formula; space group; case; method; remark; result
4H-silicon carbide; #186; Er at the Si position (Er_{Si}), 4H structure, k site of the Si sublattice, defect charge -1; DFT-PBEsol; from a small supercell, whose images affect the defect strongly; "smallest eigenvalue of the on-site force-constant matrix of Er 19.9 eV/Å²; intermediate principal value of the onsite force-constant tensor Φ_ii of the erbium atom 23.0 eV/Å²; on-site IFC of Er (stiffest axis) 23.0 eV/Å²"
indium antimonide; #216; under uniaxial tension along [111], all other stress components relaxed; HSE06 on r²SCAN geometries; the same calculation in r2SCAN missed its lab check; theoretical tensile strength (estimated at the strain of the r2SCAN stress peak) 8.09 GPa
GaN(0001), with three F for every four top Ga atoms; -; band of the Ga-F stretch of F bonded to Ga (3 modes per cell), 1.0 nm² cell; DFT-PBEsol; the slab has an unscreened polarization field; mean internuclear distance r of the bonds taking part in the stretch 1.773 angstrom
a bilayer of α-In2Se3 (fourfold side down) on α-In2Se3 (fourfold side up) in AcBbA BcCaB stacking; -; at -2% biaxial strain, sites lettered from the bottom, anions in capitals; HSE06 on r²SCAN+rVV10 geometries; "not checked against measurements; a layer's own planes slip at some shifts, so it may keep its form only by symmetry"; "E_v relative to the top-surface vacuum level (maximum at k = 0.22 × ΓM from Γ) -6.814 eV; contribution of layer 1 from the bottom to the valence band maximum 4 %; contribution of layer 2 from the bottom to the valence band maximum 96 %; E_CBM at Γ w.r.t. the vacuum above the top surface -5.495 eV; contribution of layer 1 from the bottom to the conduction band minimum 49 %; contribution of layer 2 from the bottom to the conduction band minimum 51 %"